| Crystal | Case | Theory | Remark | out-of-plane IR intensity per cell [km/mol] |
|---|---|---|---|---|
| α-cristobalite SiO2(101) with 4.9 single silanols per nm² | band of the antisymmetric Si-O stretch of O bonded to Mg and two Si (one mode per cell) at the reacting site after the step Mg-O-H* + HfCl4 → Mg-O-HfCl3* + HCl (earlier: MgCp2 binds at O-H and loses Cp as CpH, then H2O replaces the grafted group's Cp with OH, releasing CpH), 1.6 nm² cell | PBEsol | not checked against measurements; the product may have lower forms | 26 |
| clean Si(001)-2×1 | band of the Si-Ge stretch of GeH3 bonded to Si (mixed with the motion of the slab's own bonds; one mode per cell) at the reacting site after the step GeH4(g) → GeH3* + H* (at the two atoms of one dimer (bare Si and bare Sn)), 2.4 nm² cell | rev-vdW-DF2 | not checked against measurements; the product may have lower forms; less sure, as it couples to atoms that were held | 0.6 |
| InGaZnO₄ (amorphous, surface OH: 6.9 nm⁻²) | band of the bend of OH bonded to Ga and In (the lower in wavenumber of 2 such; one mode per cell) at the reacting site after the step O-H* + O-MoO2Cl* → (O)2MoO2* + HCl (earlier: MoO2Cl2 binds at O-H and loses Cl as HCl), A_cell = 1.2 nm² | PBEsol | not checked against measurements; one small patch, and a learned potential made the glass; the product may have lower forms | 4.7 |
| pristine Ir(111) slab | band of the antisymmetric C-H stretch of CH2 bonded to C and Ir (one mode per cell) at the reacting site after the step Pt(MeCp)Me3 → C9H15Pt* + H* (Pt(MeCp)Me3 dissociates at a C-H bond of the ring's methyl), A_cell = 1.0 nm² | rev-vdW-DF2 | not checked against measurements; the product may have lower forms | 0.1 |
| pristine Ru(0001) slab | band of the C-C stretch of CH bonded to two C, Pt and Ru (mixed with the bend of CH bonded to two C, Pt and Ru; the lower in wavenumber of 2 such; 2 modes per cell) at the reacting site after the step Pt(MeCp)Me3 → C9H15Pt* + H* (Pt(MeCp)Me3 dissociates at a C-H bond of the ring's methyl), A_cell = 1.0 nm² | r2SCAN+rVV10 | not checked against measurements; the product may have lower forms | 4.1 |
| Ge(100)-(2×1), with one H on each dimer atom | band of the symmetric N-C stretch of CH3 bonded to N (one mode per cell) at the reacting site after the step Ge-H* + SiMe3(NMe2) → Ge-NMe2* + SiHMe3, 1.3 nm² cell | r2SCAN+rVV10 | not checked against measurements; the product may have lower forms | 19 |
| amorphous Si₃N₄ surface terminated with 4.3 NH₂ and 4.3 NH groups per nm² | band of the Si-N stretch of NH2 bonded to Hf and Si (one mode per cell) at the reacting site after the step N-H* + HfCl4 → N-HfCl3* + HCl, A_cell = 1.2 nm² | rev-vdW-DF2 | not checked against measurements; one small patch, and a learned potential made the glass; the product may have lower forms | 5.0 |
| AlN(10-10), with one NH2 on each top Al and one H on each top N | band of the symmetric N-H stretch of hydrogen-bonded NH2 bonded to Al and Hf (one mode per cell) at the reacting site after the step N-H* + N-Hf(NH2)3* → (N)2Hf(NH2)2* + NH3 (earlier: HfCl4 binds at N-H and loses Cl as HCl, then NH3 replaces the grafted group's Cl with NH2, releasing HCl (three times)), 0.9 nm² cell | rev-vdW-DF2 | not checked against measurements; the product may have lower forms | 0.1 |